Q: What does DFT-HSE06 give for a neutral Co antisite on the vanadium site in V$_6$RhCo (Pm-3) (32-atom supercell)?
A: The density of states N(E) averaged over approximately E$_F$ ± 0.4 eV is 0.576 states/eV per atom.

Task: estimate the N12 result for Mn$_2$ZrCSi (Cmcm).
Answer: density of states N(E) averaged over approximately E$_F$ ± 0.4 eV 0.730 states/eV per atom, electron spin polarization in an energy window around E$_F$ -5.04 % and maximum local spin moment 0.926 μ_B

Task: estimate the optPBE-vdW result for TiCu$_5$In$_2$ (P4/mmm).
Answer: density of states N(E) averaged over approximately E$_F$ ± 0.4 eV 0.436 states/eV per atom

Task: estimate the DFT-r2SCAN result for a Li dopant on a W site in WAl$_5$ (P6$_3$22) (substituted fraction x = 1/8).
Answer: density of states N(E) averaged over approximately E$_F$ ± 0.4 eV 0.229 states/eV per atom

Q: What does r2SCAN-L give for a neutral vacancy on the In sublattice in AgIn$_2$Ga$_9$ (P4/mmm) (24-atom supercell)?
A: The density of states N(E) averaged over approximately E$_F$ ± 0.4 eV is 0.411 states/eV per atom.

Q: What does DFT-r2SCAN give for A15 triniobium tin (Pm-3n)?
A: The density of states N(E) averaged over approximately E$_F$ ± 0.4 eV is 1.107 states/eV per atom.

Task: estimate the DFT-PBEsol result for a neutral Pt vacancy (next to 4 Hf and 8 Pt) in ScHfPt6 (P4/mmm) (32-atom cell) (remark: doubtful).
Answer: density of states N(E) averaged over approximately E$_F$ ± 0.4 eV 0.423 states/eV per atom

Q: What does DFT-PBEsol give for a Cr dopant on a Fe site in Mn$_6$FeCo (P4/mmm) (substituted fraction x = 1/4) (remark: doubtful)?
A: The density of states N(E) averaged over approximately E$_F$ ± 0.4 eV is 1.200 states/eV per atom, the electron spin polarization in an energy window around E$_F$ is 5.96 %, the total spin moment per cell is 2.298 μ_B and the maximum local spin moment is 1.643 μ_B.

Q: What does HSE06+D3(BJ) give for HfZrSe2Te2 (P3m1) (remark: doubtful)?
A: The density of states N(E) averaged over approximately E$_F$ ± 0.4 eV is 0.179 states/eV per atom.

Task: estimate the optPBE-vdW result for a neutral Cu antisite on the Pd site in PdCu$_2$ (I4/mmm) (27-atom supercell).
Answer: density of states N(E) averaged over approximately E$_F$ ± 0.4 eV 0.289 states/eV per atom

Task: estimate the DFT-PBEsol result for a neutral vacancy on the Ir sublattice (next to 6 La and 1 Ni) in La$_6$Ir$_2$PtNi (R3) (30-atom supercell).
Answer: density of states N(E) averaged over approximately E$_F$ ± 0.4 eV 0.879 states/eV per atom

Task: estimate the r2SCAN+SOC result for a neutral Cu-on-Y antisite in YCuSi (P-6m2) (36-atom cell).
Answer: density of states N(E) averaged over approximately E$_F$ ± 0.4 eV 0.520 states/eV per atom

Task: estimate the BEEF-vdW result for MgScTiS$_4$ (Imma).
Answer: density of states N(E) averaged over approximately E$_F$ ± 0.4 eV 0.409 states/eV per atom, electron spin polarization in an energy window around E$_F$ 82.59 % and maximum local spin moment 0.789 μ_B

Q: What does DFT-HSE06 give for La5Pb2O12 (C2/m)?
A: The density of states N(E) averaged over approximately E$_F$ ± 0.4 eV is 0.676 states/eV per atom.

Q: What does HSE12s give for a neutral vacancy on the Sc sublattice in ScZrZn$_2$ (Fm-3m) (32-atom supercell)?
A: The density of states N(E) averaged over approximately E$_F$ ± 0.4 eV is 0.648 states/eV per atom.

Task: estimate the DFT-HSE06 result for a neutral vacancy on the Se sublattice in Cu$_2$ZnSnSe$_2$Te$_2$ (Fmm2) (32-atom supercell).
Answer: density of states N(E) averaged over approximately E$_F$ ± 0.4 eV 0.044 states/eV per atom